formula & space group & functional & remark & result \\
\hline
LiCdInTe3 & P1 & GGA-PBEsol & - & Voigt–Reuss–Hill shear modulus 11.22 GPa; VRH Young's modulus 29.85 GPa; Poisson's ratio (Hill) 0.330; aggregate compressional wave velocity VP 2.919 km s⁻¹; vt (polycrystal) 1.470 km s⁻¹; Debye temperature ΘD from the average sound velocity 153.2 K \\
Sr₅CaAs₄P₂ & Amm2 & MACE-MPA-0 (machine-learned potential) & - & Voigt–Reuss–Hill shear modulus 25.82 GPa; VRH Young's modulus 64.64 GPa; ω_max(Γ) of the simulation cell 343.4 cm⁻¹; mixing enthalpy with respect to P-62m Ca₃As₂P and P-62m Sr₃As₂P 4.721 meV per atom; Poisson's ratio (Hill) 0.252; aggregate compressional wave velocity VP 4.427 km s⁻¹ \\
SiSnBi & Cm & r²SCAN & - & Voigt–Reuss–Hill shear modulus 14.83 GPa; VRH Young's modulus 37.31 GPa; Poisson's ratio (Hill) 0.258; aggregate compressional wave velocity VP 2.476 km s⁻¹; vt (polycrystal) 1.414 km s⁻¹; Debye temperature ΘD from the average sound velocity 156.8 K \\
Hg3S2Te & Cc & GGA-PBEsol & - & Voigt–Reuss–Hill shear modulus 14.48 GPa; VRH Young's modulus 39.79 GPa; Poisson's ratio (Hill) 0.374; aggregate compressional wave velocity VP 3.043 km s⁻¹; vt (polycrystal) 1.365 km s⁻¹; Debye temperature ΘD from the average sound velocity 150.5 K \\
rubidium potassium tantalum oxide (Rb₂KTa₃O₉) & P3m1 & r²SCAN & - & Voigt–Reuss–Hill shear modulus 43.65 GPa; VRH Young's modulus 118.9 GPa; elastic tensor component C11 273.1 GPa; elastic tensor component C12 103.8 GPa; elastic tensor component C13 66.88 GPa; elastic tensor component C33 276.0 GPa \\
ordered Cd₀.₂₅Zn₀.₇₅Se₀.₁₂₅S₀.₆₂₅Te₀.₂₅ & Cm & PET-OMat-S (machine-learned potential) & - & Voigt–Reuss–Hill shear modulus 23.74 GPa; VRH Young's modulus 62.09 GPa; ω_max(Γ) of the simulation cell 281.7 cm⁻¹; mixing enthalpy with respect to Imm2 CdZn₃Se₃Te and Imm2 CdZn₃S₃Te 0.654 meV per atom; Poisson's ratio (Hill) 0.307; aggregate compressional wave velocity VP 4.243 km s⁻¹ \\
TaNb3AsP3 & C2 & GGA-PBEsol & - & Voigt–Reuss–Hill shear modulus 114.3 GPa; VRH Young's modulus 288.2 GPa; Poisson's ratio (Hill) 0.260 \\
ordered Rb₀.₅K₀.₅CuH₂ & F-43m & MACE-MPA-0 (machine-learned potential) & doubtful: the cell's symmetry or starting geometry may have kept it from a lower structure & Voigt–Reuss–Hill shear modulus 20.86 GPa; VRH Young's modulus 53.18 GPa \\